Calculated properties

Compound & Space group & System & Functional & Remark & Result \\
\hline
WCr2 & - & slab cut parallel to the (10-10) plane, ~8 Å thick, outermost Cr replaced by V & PBEsol & - & average nearest-neighbor distance 2.397 Å; thickness d from the bottommost to the topmost atom 7.209 Å; nearest-neighbor distance between a substituted site and the rest of the film 2.346 Å \\
monoclinic ZrS3 & P21/m, monoclinic & Zn at the Zr position (ZnZr), 1 of 8 replaced & HSE06 & doubtful: it includes the strain energy of another functional's geometry & substitution energy E_sub 5.93 eV \\
triclinic Sc9SbGe6 & P1, triclinic & intermediate pair & PBEsol & - & density of states within about 0.4 eV of the Fermi energy 0.662 states/eV per atom; pairwise interaction energy ΔE_int (positive = repulsive) -0.718 eV \\
AsP & P21/m & - & MACE-MPA-0 (machine-learned potential) & doubtful: it includes the strain energy of another functional's geometry & formation energy from the elements 0.03 eV/atom \\
trigonal Zr5Te6 & P-3m1, trigonal & Na at the Zr position (NaZr) (site 1 of 4), 1 of 15 replaced & PET-OMat-S (machine-learned potential) & - & substitution energy E_sub 1.21 eV \\
monoclinic Sc2Co7NiAl2 & P21, monoclinic & intermediate pair & HSE06 & doubtful: it includes the strain energy of another functional's geometry & pairwise interaction energy ΔE_int (positive = repulsive) -0.077 eV \\
trigonal PdNi3GeSi(11-20) surface & P3m1, trigonal & t_film = 4.0 Å & PBEsol & - & density of states within about 0.2 eV of the Fermi energy 0.968 states/eV per atom \\
tetragonal CrRh & P4/mmm, tetragonal & Co at the Rh position (CoRh), 1 of 16 replaced & MS-PBEl & - & substitution energy E_sub 0.37 eV \\
rhombohedral CaSn2 & R-3m, rhombohedral & - & PBEsol & - & lowest optical-branch frequency at the BZ center (negative for an imaginary mode) 132.4 cm^-1 \\
tetragonal Ca2ScPd4Ge3 & P-4m2, tetragonal & - & AM05 & doubtful: it includes the strain energy of another functional's geometry & formation energy from the elements -0.76 eV/atom \\
trigonal Y3NiGa3Si2 & P31m, trigonal & - & r²SCAN+rVV10 & - & density of states within about 0.4 eV of the Fermi energy 0.411 states/eV per atom \\
Nb2PtGa3 & P63/mmc & neutral Pt vacancy, 36-atom cell, from the pure elements & r2SCAN & - & energy of formation 2.23 eV \\